Simulation summary

crystal & space group & theory & modulus of elasticity in shear [GPa] & modulus of elasticity [GPa] \\
\hline
monoclinic CaGa$_2$O$_4$ & - & DFT-r2SCAN & 41 & 105 \\
monoclinic AgInAl$_4$Se$_8$ & No. 5 & DFT-r2SCAN & 20 & 52 \\
monoclinic Cs$_2$Rh$_3$S$_6$ & No. 12 & DFT-r2SCAN & 23 & 61 \\
Cr2Rh2C & R-3m & DFT-r2SCAN & 145 & 360 \\
α-Sr$_2$VO$_4$ & No. 139 & r2SCAN+U & 74 & 186 \\
tetragonal YRhGa$_3$Ge & No. 107 & DFT-r2SCAN & 45 & 116 \\
Ra3Ga5 & P63/mmc & DFT-r2SCAN & 22 & 54 \\
hexagonal Ti$_2$SiN & No. 194 & DFT-r2SCAN & 122 & 303 \\